First-principles data

When Si on the As site in enargite Cu3AsS4 (1 in 4) is calculated with MACE-MPA-0 (machine-learned potential), the substitution energy is -1.9 eV. When Sn substituting for Al (next to 8 Al and 4 Mo) in NbMoAl6 (space group P4/mmm) (1 in 24) is calculated with PW91, the density of states within about 0.4 eV of the Fermi level is 0.383 states/eV per atom. We ran PBE on Cd on the Ga site in Sc2InGaO6 (space group #146) (1 in 4) (remark: doubtful: a missing or small moment may come from starting with too little spin, or none) and found that its net spin moment of the cell is 0.000 μB and its largest spin moment on one atom is 0.000 μB. When Ga on the Pb site in PbF2 (space group #71) (under +1.6% of biaxial strain in the (110) plane, 1 in 8) is calculated with HSE06@PBE (remark: doubtful), the net spin moment of the cell is 1 μB. We ran RPBE on a two-dimensional structure of HfSnS4 and found that its electron affinity is 6.1 eV. When neutral antisite Si on the Pt sublattice (11-fold site) in Pt6Ge2Si (space group #157) (27-atom cell) is calculated with LDA, the density of states within about 0.4 eV of the Fermi level is 0.235 states/eV per atom. When a (001) thin film of WNbSi4 (about 12 Å thick) is calculated with SCAN, the density of states within about 0.2 eV of the Fermi level is 0.344 states/eV per atom. When Al5As4Sb (space group R3m) is calculated with HSE06, the calculated band gap is 1.2 eV.